First-principles data

1. Pt7 Sc1 (space group Fm-3m): TM E_f -0.5 eV atom⁻¹
2. Ba2SSe (space group R-3m), -1.6% uniaxial strain along [0001]: N12-SX computed direct band gap 3.230 eV
3. Al2 K1 Na1 Si2 (space group P4mm): rSCAN (remark: doubtful: it includes the strain energy of another functional's geometry) E_f -0.1 eV atom⁻¹
4. Ba1 O6 Ti1 W1 (space group P312): LDA hole conductivity effective mass (directional harmonic mean) 1.068 m₀
5. As2 Cs1 Cu3 K2 (space group R-3m): r2SCAN ε_∞ (isotropic average) 6.971, static refractive index n(0) averaged over directions 2.640
6. Ca2Mg2PAsI2 (space group P2/m): PBEsol S-wave velocity of the polycrystalline material 2.519 km/s, Debye temperature (elastic) 276.9 K
7. ScAlN2 (space group R3m), at 16 GPa: HSE06 computed direct band gap 4.490 eV
8. Ge1 Hf2 Mg2 O8 (space group C2): MACE-MPA-0+D3(BJ) (machine-learned potential) softest optical mode frequency at q = 0 (negative if unstable) 95.10 cm^-1
9. As1 Ge1 Ni2 Y1 (space group I4mm), in the unit cell of YNi2GeP: r2SCAN softest optical mode frequency at q = 0 (negative if unstable) 90.34 cm^-1
10. Ga2 Pd1 Rh1 Ti2 (space group P-6m2): vdW-DF3-opt1 volume per atom 15 A^3/atom
11. tellurium disulfide (TeS2) (space group C2), biaxially strained by +3.6% in the (100) plane: vdW-DF-cx (remark: doubtful: it relaxed to a cell whose proportions differ from the given one's by over 8%) energy relative to the unstrained structure 10.70 meV per atom, average in-plane stress (tensile positive) 1.984 GPa
12. stannous sulfide (SnS) (space group Cmc21): PBE0 computed direct band gap 2.231 eV [observed: SnS (orthorhombic, Pnma): smallest direct gap = 1.3 eV (bulk)]
13. Cd1 Mg1 O2 (space group R3m): PBEsol bulk modulus 108 GPa
14. B4 Hf1 Y1 (space group P6/mmm): HSE12 bulk modulus 215 GPa
15. Hg2 Se1 Te1 (space group P3m1), +2.25% strain along [1-100], no Poisson relaxation: LAK computed electronic band gap 0.0 eV
16. Ru1 W1 (space group P42/mmc): PBEsol DOS within ~0.2 eV of E_F 1.242 states/eV per atom
17. C1 Fe2 Ga2 Y1 (space group P4/mmm), biaxially strained by +1.5% in the (001) plane: PET-OMat-S (machine-learned potential) volume per atom 14 A^3/atom
18. Sc2TiPt3 (space group Immm): PBEsol softest optical mode frequency at q = 0 (negative if unstable) 69.69 cm^-1
19. Al2 Ga1 P3 (space group P63mc): HSE06 computed direct band gap 2.777 eV
20. Al2 Ge1 Se1 (space group I-42d), biaxially strained by +2% in the (001) plane: HSE06 computed electronic band gap 1.9 eV
21. Bi1 Fe2 O8 Sb1 (space group Immm): PBEsol+DMFT largest long-lived d-shell local moment in the paramagnetic state 4.699 μ_B, max. d-shell μ_inst 4.728 μ_B
22. Hg2Zn3SeTe4 (space group R3m): BEEF-vdW (remark: doubtful: it includes the strain energy of another functional's geometry) E_f -0.3 eV atom⁻¹
23. Ga1 Ru2 Ti3 (space group P4/mmm), in the unit cell of Ti3Fe2Ga: vdW-DF-cx computed electronic band gap 0.0 eV
24. wurtzite beryllium monoxide, biaxially strained by -2% in the (10-10) plane: MS-B86bl energy relative to the unstrained structure 9.094 meV per atom, average in-plane stress (tensile positive) -10.37 GPa